{"compound": "the reaction Ru(acac)2(CO)2* + H* → Ru(acac)(CO)2* + Hacac* on Ru(10-15)", "system": "Hacac: acetylacetone (enol), acac: acetylacetonate", "method": "optB88-vdW//rev-vdW-DF2", "remark": "this method puts whole depositions too far uphill", "reaction energy (each species adsorbed separately) [eV]": -2.09}